First-principles data

Compound & System & Method & Remark & Result \\
\hline
hydroxylated (001) face of anatase-phase TiO2 bearing 4.7 terminal OH groups per square nanometer & surface O atom (bonded to H and Ti, and to C of the adsorbate; donating an H bond to O; 0.3 Å above the adsorbate-free surface's top heavy atom) beside intact adsorbed butanal, adsorbed at an areal density of 0.78/nm² & HSE06 ΔSCF on r²SCAN+rVV10 geometries & the real surface's full reconstruction is left out; at best metastable, as a reacted form is lower; a bond of the surface opens & core-level O 1s binding energy (from the vacuum level of the adsorbate-free surface, calibrated to one measured line) 539.12 eV; core-level O 1s binding-energy shift (relative to the substrate's own line) 3.36 eV \\
clean (001)-oriented monoclinic ZrO2 surface & O atom (in C5H7O2; bonded to C, and to 2 Zr of the surface) of reacted acetylacetone (enol) (split into C5H7O2 (on Zr) and H (on O)), adsorbed at an areal density of 0.93/nm² & PBEsol ΔSCF on r²SCAN+rVV10 geometries & its lab check passed, but had no case like this; the surface is metastable, as it has a lower form; other products may be lower & core-level O 1s binding energy (from the vacuum level of the adsorbate-free surface, calibrated to one measured line) 538.01 eV; core-level O 1s binding-energy shift (relative to the substrate's own line) 2.19 eV \\
am-SiO2 with a surface concentration of 4.1 Si-CH3 moieties per nm² & surface O atom (bonded to Si; 4.1 Å below the adsorbate-free surface's top heavy atom) beside intact adsorbed OH, adsorbed at an areal density of 0.69/nm² & r²SCAN ΔSCF on r²SCAN+rVV10 geometries & its lab check passed, but had no case like this; one small patch, and a learned potential made the glass; at best metastable, as a reacted form is lower; a bond of the surface opens; less sure, as electrons probably drifted into a level that the hole pulls down; about the mean of a spin-split line & core-level O 1s binding energy (from the vacuum level of the adsorbate-free surface, calibrated to one measured line) 538.52 eV; core-level O 1s binding-energy shift (relative to the substrate's own line) 1.18 eV; final-state (screening) part of the O 1s shift (relative to the substrate's own line) 0.34 eV \\
amorphous Ta2O5 with 4.7 OH per nm² & surface O atom (bonded to H and Ta, and to Zr of the adsorbate; donating an H bond to O; 1.1 Å below the adsorbate-free surface's top heavy atom) beside the adsorbed product of the step O-Zr(NMe2)3* + H2O → O-Zr(NMe2)2(OH)* + HNMe2 (earlier: Zr(NMe2)4 binds at O-H and loses NMe2 as HNMe2), coverage 0.79 per nm² & r²SCAN ΔSCF on r²SCAN+rVV10 geometries & its lab check passed, but had no case like this; one small patch, and a learned potential made the glass; the surface is metastable, as it has a lower form; one NMe2 had taken a further hydrogen beforehand, which the equation doesn't show; the product may have lower forms & core-level O 1s binding energy (from the vacuum level of the adsorbate-free surface, calibrated to one measured line) 536.34 eV; core-level O 1s binding-energy shift (relative to the substrate's own line) 1.11 eV; initial-state part of the O 1s shift (relative to the substrate's own line) 0.24 eV; final-state (screening) part of the O 1s shift (relative to the substrate's own line) 0.87 eV \\
(0001) face of wurtzite-structure ZnO after hydroxylation, carrying 5.6 OH bridges per nm² & surface O atom (bonded to H and Zn, and to In of the adsorbate; donating an H bond to O; 0.6 Å above the adsorbate-free surface's top heavy atom) beside the adsorbed product of the step O-H* + In(NMe2)3 → O-In(NMe2)2* + HNMe2, adsorbed at an areal density of 0.92/nm² & PBEsol ΔSCF on r²SCAN+rVV10 geometries & its lab check passed, but had no case like this; the slab has an unscreened polarization field; the slab's own field lowers the top's lines by roughly 0.2 eV against the substrate's; the product may have lower forms & core-level O 1s binding energy (from the vacuum level of the adsorbate-free surface, calibrated to one measured line) 534.25 eV; core-level O 1s binding-energy shift (relative to the substrate's own line) 0.72 eV \\
F/a-HfO2 at 6.7 F atoms nm⁻² & O atom (bonded to C, and to Hf of the surface) of intact adsorbed acetic acid, adsorbed at an areal density of 0.84/nm² & HSE06 ΔSCF on r²SCAN+rVV10 geometries & its lab check passed, but had no case like this; one small patch, and a learned potential made the glass; the surface is metastable, as it has a lower form; at best metastable, as a reacted form is lower; a bond of the surface opens & core-level O 1s binding energy (from the vacuum level of the adsorbate-free surface, calibrated to one measured line) 538.79 eV; core-level O 1s binding-energy shift (relative to the substrate's own line) 3.17 eV \\
unfunctionalized (0001) face of hexagonal La2O3 & surface O atom (bonded to 3 La, and to Si of the adsorbate; 0.6 Å above the adsorbate-free surface's top heavy atom) beside reacted SiCl4 (split into Cl3Si (on La and O) and Cl (on La)), adsorbed at an areal density of 0.83/nm² & r²SCAN ΔSCF on r²SCAN+rVV10 geometries & its lab check passed, but had no case like this; other products may be lower; a little less sure, as it converged slowly & core-level O 1s binding energy (from the vacuum level of the adsorbate-free surface, calibrated to one measured line) 536.03 eV \\
bare, unpassivated amorphous Al2O3 & surface O atom (bonded to 2 Al; 2.8 Å below the adsorbate-free surface's top heavy atom) beside reacted acetylacetone (enol) (split into C5H7O2 (on Al) and H (on O)), adsorbed at an areal density of 0.90/nm² & r²SCAN ΔSCF on r²SCAN+rVV10 geometries & one small patch, and a learned potential made the glass; other products may be lower & core-level O 1s binding energy (from the vacuum level of the adsorbate-free surface, calibrated to one measured line) 536.17 eV; core-level O 1s binding-energy shift (relative to the substrate's own line) -0.70 eV; initial-state part of the O 1s shift (relative to the substrate's own line) -0.49 eV; final-state (screening) part of the O 1s shift (relative to the substrate's own line) -0.21 eV \\